Formula; Space group; Method; Result
intermetallic Y2ThRu3; P-3m1, trigonal; r²SCAN; "yttrium 4d occupation number per atom 1.9; yttrium 4d band centre (filled states only, Fermi level at zero) -2.09 eV; thorium 6d occupation number per atom 2.8; thorium 6d band centre (filled states only, Fermi level at zero) -2.50 eV; thorium 5f occupation number per atom 0.6; thorium 5f band centre (filled states only, Fermi level at zero) -1.59 eV"
urusovite AlAsCuO5; -; r²SCAN; "copper 3d occupation number per atom 9.2; occupied Cu 3d band center relative to the valence band maximum -1.66 eV; aluminum 3p occupation number per atom 0.7; occupied Al 3p band center relative to the valence band maximum -4.25 eV; arsenic 4s occupation number per atom 0.5; occupied As 4s band center relative to the valence band maximum -9.50 eV"
kaolinite Al2H4O9Si2; -; r²SCAN+rVV10; "oxygen 2p occupation number per atom 5.1; occupied O 2p band center relative to the valence band maximum -2.94 eV"
ScGa2MoO6 (scandium gallium molybdenum oxide); C2/c, monoclinic; r²SCAN+U; "molybdenum 4d occupation number per atom 4.0; occupied Mo 4d band center relative to the valence band maximum -2.58 eV; oxygen 2p occupation number per atom 5.0; occupied O 2p band center relative to the valence band maximum -3.80 eV"
intermetallic SrIr2Al5; Immm, orthorhombic; r²SCAN; "iridium 5d occupation number per atom 8.3; iridium 5d band centre (filled states only, Fermi level at zero) -3.21 eV; aluminum 3p occupation number per atom 2.2; aluminum 3p band centre (filled states only, Fermi level at zero) -3.42 eV"
CaLaCuSi3 (calcium lanthanum copper silicide); Fmmm, orthorhombic; r²SCAN; "lanthanum 5d occupation number per atom 2.3; lanthanum 5d band centre (filled states only, Fermi level at zero) -2.32 eV; lanthanum 4f occupation number per atom 0.1; lanthanum 4f band centre (filled states only, Fermi level at zero) -2.15 eV; copper 3d occupation number per atom 9.7; copper 3d band centre (filled states only, Fermi level at zero) -3.65 eV"
CuSe2Te; Cm, monoclinic; r²SCAN+rVV10; "selenium 4p occupation number per atom 4.5; selenium 4p band centre (filled states only, Fermi level at zero) -3.26 eV"
AsO3Y; P21/m, monoclinic; r²SCAN; "oxygen 2p occupation number per atom 4.9; occupied O 2p band center relative to the valence band maximum -3.33 eV"